* SiBr3N(CH3)2/NbSi2(10-12) (Si-terminated): rev-vdW-DF2 shortest bond from adsorbate Br to surface Nb 3.03 Å, C-N bond length within the adsorbate 1.48 Å, N-Si bond length within the adsorbate 1.75 Å, longest Si-Br bond length within the adsorbate 2.26 Å